Calculated properties

In2O3 (amorphous), In atom (with a share of the trapped electrons; neighbours O at 2.04, 2.07, 2.09 and 2.12 Å; nearest metal In at 3.14 Å; 5.09 Å from the defect) at interstitial H (charge -1; as a hydroxyl; nearest metals In at 2.5 Å, In at 2.7 Å, In at 2.9 Å, In at 2.9 Å and In at 3.1 Å) by LAK on r2SCAN geometries (remark: such values missed their lab check, which had only other elements; a learned potential made the glass; the structure isn't a minimum in HSE06; it may ionize in a larger cell; metals trap two of the electrons, and in HSE06 such forms are almost never as stable as charge +1; the sign means little, as η is near 1) → C_Q(¹¹⁵In) -135 MHz, EFG tensor asymmetry 0.83